Calculated properties

[HSE06+D3(BJ)] W on Hf's site near the interface of amorphous HfO2 on monolayer WSe2, 2.7 Å into the amorphous HfO2 from interface 1, at a site bonded to 7 O (remark: one site in one model; this method missed its lab check): A_iso(183W) of the atom with the highest spin population, q = -1 = -139.6 MHz
[HSE06 hybrid DFT] W on Si's site near the interface of pseudomorphic Si0.75Ge0.25 on Si(001), 2.1 Å into the Si0.75Ge0.25 from interface 1, at a site bonded to 4 Si (remark: one site in one model; this method missed its lab check): A_iso(183W) of the atom with the highest spin population, q = -1 = -29.4 MHz
[HSE06+D3(BJ)] missing sulfur atom with 2 added hydrogen atoms near the monolayer-WS₂/amorphous-HfO₂ interface, 1.5 Å into the monolayer WS2 from interface 1 (remark: one site in one model; the passivant doesn't stay bonded at the defect; its depth differs with its charge; this method missed its lab check): A_iso(183W) of the atom with the highest spin population, q = +1 = -8.8 MHz